Computed values

Compound  Space group  measured  Theory  Result
Mg2Ti4C3O3  P-3m1  -  r2SCAN  formation energy per atom -1.97 eV/atom
Zn2P2S6  C2/m  optical gap = 3.4 eV  HSE06  calculated electronic band gap 3.12 eV
Cd3Te2Br2  P-4m2  -  r2SCAN+rVV10  hole effective mass in the heaviest direction 5.43 m_0; energy separation to the next band at the valence band maximum 0.00 eV; closest approach in energy of the next band to the lowest conduction band in the vicinity of the CBM 1.93 eV; smallest separation ΔE_min to the next band for near-edge hole states 0.00 eV; average in-plane electron effective mass 0.15 m_0
SrHg3Bi  I4mm  -  r2SCAN  calculated density 9.90 g/cc; cohesive energy (E_coh) 1.47 eV/atom; D(E_F) 0.19 per eV per atom
SrMg2Pt  Cmcm  -  r2SCAN, for the best-conducting or the mean polarisation  energy of the lowest-lying plasmon mode for the most conducting or the mean polarization 7.48 eV
LiMgN  Pnma  -  r2SCAN  electron density-of-states effective mass 0.56 m_0; electron effective mass in the lightest direction 0.35 m_0; largest principal value of the conduction-band effective mass tensor 0.45 m_0; energy separation to the next conduction band at the CBM 0.04 eV; m*_DOS,h 3.03 m_0; smallest principal effective mass of holes 0.84 m_0
Pb4As3  R-3m  -  anisotropic Eliashberg theory in PBEsol  anisotropic Eliashberg T_c 0.4 K
Ba2PdSiC6  P-6m2  -  r2SCAN  spectral bandwidth of optical hyperbolicity 0.10 eV; C* (CIE L*C*h) 10; CIE 1976 lightness (L*) 73; a* 7; b* 7; lowest plasma energy ħω_p over all polarisations 1.32 eV